Computed values

Y3TaO7 (space group C2221) by derived from the study of a defect (r2SCAN, against HSE06's band edges), and from the study of self-trapping (r2SCAN, with the carrier's self-interaction removed) -> energy change on substituting a proton for a hole -1.22 eV
monoclinic TiHfO4 (space group C2/c), H in an interstitial position by derived from the study of a defect (r2SCAN, against HSE06's band edges), and from the study of self-trapping (r2SCAN, with the carrier's self-interaction removed) -> energy change on substituting a proton for a hole -1.54 eV
scheelite-type BaMoO4 (space group I41/a) by derived from the study of a defect (r2SCAN, against HSE06's band edges), and from the study of self-trapping (r2SCAN, with the carrier's self-interaction removed) -> energy change on substituting a proton for a hole -1.42 eV
tetragonal TiHf3Si4O16 (space group P-4m2) by derived from the study of a defect (r2SCAN, against HSE06's band edges), and from the study of self-trapping (r2SCAN, with the carrier's self-interaction removed) -> energy change on substituting a proton for a hole -1.64 eV
AlVO4 (space group P3121) by derived from the study of a defect (r2SCAN, against HSE06's band edges), and from the study of self-trapping (r2SCAN, with the carrier's self-interaction removed) -> energy change on substituting a proton for a hole -1.86 eV
monoclinic V2HfBaO8 (space group C2/m) by derived from the study of a defect (r2SCAN, against HSE06's band edges), and from the study of self-trapping (r2SCAN, with the carrier's self-interaction removed) -> energy change on substituting a proton for a hole -1.80 eV
orthorhombic TaRb3O4 (space group Pnma) by derived from the study of a defect (r2SCAN, against HSE06's band edges), and from the study of self-trapping (r2SCAN, with the carrier's self-interaction removed) -> energy change on substituting a proton for a hole -1.66 eV
monoclinic VAcO4 (space group P21/c) by derived from the study of a defect (r2SCAN, against HSE06's band edges), and from the study of self-trapping (r2SCAN, with the carrier's self-interaction removed) -> energy change on substituting a proton for a hole -1.85 eV
CaWO4 (space group I41/a) by derived from the study of a defect (r2SCAN, against HSE06's band edges), and from the study of self-trapping (r2SCAN, with the carrier's self-interaction removed) -> energy change on substituting a proton for a hole -1.39 eV
monoclinic Ti3SrO7 (space group P21/m), H in an interstitial position by derived from the study of a defect (r2SCAN, against HSE06's band edges), and from the study of self-trapping (r2SCAN, with the carrier's self-interaction removed) -> energy change on substituting a proton for a hole -1.68 eV
ilmenite-type NbNaO3 (space group R-3) by derived from the study of a defect (r2SCAN, against HSE06's band edges), and from the study of self-trapping (r2SCAN, with the carrier's self-interaction removed) -> energy change on substituting a proton for a hole -1.54 eV
monoclinic BaSi3O7 (space group P21/c), H in an interstitial position by derived from the study of a defect (r2SCAN, against HSE06's band edges), and from the study of self-trapping (r2SCAN, with the carrier's self-interaction removed) -> energy change on substituting a proton for a hole -1.43 eV
LaVO4 (space group I41/a) by derived from the study of a defect (r2SCAN, against HSE06's band edges), and from the study of self-trapping (r2SCAN, with the carrier's self-interaction removed) -> energy change on substituting a proton for a hole -1.53 eV